First-principles data

## bulk MgO (Fm-3m), etch reaction MgO(s) + 2 HCl(g) + DME(g) → MgCl2(DME)(g) + H2O(g) (DME = 1,2-dimethoxyethane)
RPBE//r2SCAN+rVV10 results
remark: only r2SCAN+rVV10 has a lab check's verdict
energy change of the overall reaction per etched atom: -0.64 eV

## (111) surface of CdF2, reaction Cd* + 2 F* + 2 NH3(g) → Cd vacancy + CdF2(NH3)2(g) at a top Cd atom (originally bonded to 7 F), 1.50 nm^2 surface supercell
ωB97M-V//r2SCAN+rVV10 results
remark: not checked against measurements
energy change of the overall reaction per etched atom: 3.16 eV

## fluorinated anatase TiO2(101) (10.3 F nm⁻²), reaction Ti* + 4 F* + 4 SiI4(g) → Ti vacancy + TiI4(g) + 4 SiFI3(g) at a top Ti atom (originally bonded to 4 O and 2 F), 1.16 nm^2 surface supercell
rev-vdW-DF2//r2SCAN+rVV10 results
remark: r2SCAN+rVV10 missed its lab check on which materials etch
energy change of the overall reaction per etched atom: 2.07 eV

## ScF3(100) at its fivefold site, reaction Sc* + 3 F* + CH3CN(g) → Sc vacancy + ScF3(CH3CN)(g) at a top Sc atom (originally bonded to 5 F), 1.62 nm^2 surface supercell
rev-vdW-DF2//r2SCAN+rVV10 results
remark: not checked against measurements; includes a rearrangement of the surface; the vacancy's form may be peculiar to r2SCAN+rVV10
energy change of the overall reaction per etched atom: 3.81 eV

## α-AlF3(11-20), reaction Al* + 3 F* + HI(g) → Al vacancy + AlF2I(g) + HF(g) at a top Al atom (originally bonded to 5 F), 1.39 nm^2 surface supercell
RPBE//r2SCAN+rVV10 results
remark: r2SCAN+rVV10 missed its lab check on which materials etch
energy change of the overall reaction per etched atom: 2.51 eV

## crystalline BaF2 (Fm-3m), etch reaction BaF2(s) + TMEDA(g) → BaF2(TMEDA)(g) (TMEDA = tetramethylethylenediamine)
r2SCAN+rVV10 results
energy change of the overall reaction per etched atom: 2.79 eV

## crystalline ZrF4 (C2/c), etch reaction ZrF4(s) + H2O(g) → ZrF3(OH)(g) + HF(g)
rev-vdW-DF2//r2SCAN+rVV10 results
remark: only r2SCAN+rVV10 has a lab check's verdict
energy change of the overall reaction per etched atom: 2.39 eV

## GaF3(01-12) at its fivefold site, reaction Ga* + 3 F* + 3 CF3COOH(g) → Ga vacancy + Ga(CF3COO)3(g) + 3 HF(g) at a top Ga atom (originally bonded to 5 F), 2.01 nm^2 surface supercell
rev-vdW-DF2//r2SCAN+rVV10 results
remark: r2SCAN+rVV10 missed its lab check on which materials etch
energy change of the overall reaction per etched atom: 3.37 eV

## bulk La2O3 (P-3m1), etch reaction 1/2 La2O3(s) + 3 HCl(g) + PMe3(g) → LaCl3(PMe3)(g) + 1.5 H2O(g)
r2SCAN+rVV10 results
energy change of the overall reaction per etched atom: -0.76 eV

## amorphous HfOF2 model, reaction Hf* + 4 F* + HCOOH(g) → Hf vacancy + HfF3(HCOO)(g) + HF(g) at a top Hf atom (originally bonded to 6 F), 1.39 nm^2 surface supercell
r2SCAN+rVV10 results
remark: this method missed its lab check on which materials etch; one site of one small amorphous model
energy change of the overall reaction per etched atom: 3.13 eV

## bulk MnCl2 (R-3m), etch reaction MnCl2(s) + dmpe(g) → MnCl2(dmpe)(g) (dmpe = 1,2-bis(dimethylphosphino)ethane)
RPBE//r2SCAN+rVV10 results
remark: only r2SCAN+rVV10 has a lab check's verdict
energy change of the overall reaction per etched atom: -0.47 eV

## (100) surface of HfF4, reaction Hf* + 4 F* + 4 CF3COOH(g) → Hf vacancy + Hf(CF3COO)4(g) + 4 HF(g) at a top Hf atom (originally bonded to 6 F), 1.52 nm^2 surface supercell
r2SCAN+rVV10 results
remark: this method missed its lab check on which materials etch
energy change of the overall reaction per etched atom: 4.27 eV

## β-PbF2 (111) facet, reaction Pb* + 2 F* + 2 CH3OH(g) → Pb vacancy + Pb(OCH3)2(g) + 2 HF(g) at a top Pb atom (originally bonded to 7 F), 1.35 nm^2 surface supercell
rev-vdW-DF2//r2SCAN+rVV10 results
remark: r2SCAN+rVV10 missed its lab check on which materials etch; may include a rearrangement of the surface; the vacancy's form may be peculiar to r2SCAN+rVV10
energy change of the overall reaction per etched atom: 4.24 eV

## (110) surface of CoF2, reaction Co* + 2 F* + 2 Al(CH3)3(g) → Co vacancy + Co(CH3)2(g) + 2 AlF(CH3)2(g) at a top Co atom (originally bonded to 5 F), 1.25 nm^2 surface supercell
r2SCAN+rVV10 results
remark: this method missed its lab check on which materials etch
energy change of the overall reaction per etched atom: 3.10 eV

## fluorinated (-111) surface of monoclinic ZrO2 with 18.0 F atoms per nm², reaction Zr* + 4 F* + 3 CH4(g) → Zr vacancy + ZrF(CH3)3(g) + 3 HF(g) at a top Zr atom (originally bonded to 6 F; already out on the surface, 6.4 Å from its lattice site), after surface restructuring, in a cell of 1.33 nm²
ωB97M-V//r2SCAN+rVV10 results
remark: r2SCAN+rVV10 missed its lab check on which materials etch; the last uptake includes an O atom's return to its site; the surface has many rebuilt forms, and lower ones may exist; the surface is metastable, as it has a lower form
energy change of the overall reaction per etched atom: 9.82 eV

## fluorinated rutile SnO2(110), with 9.3 F per nm², reaction Sn* + 4 F* + CF3COOH(g) → Sn vacancy + SnF3(CF3COO)(g) + HF(g) at a top Sn atom (originally bonded to 5 O and 1 F), 1.29 nm² cell
RPBE//r2SCAN+rVV10 results
remark: r2SCAN+rVV10 missed its lab check on which materials etch; sensitive to the slab's thickness
energy change of the overall reaction per etched atom: 2.78 eV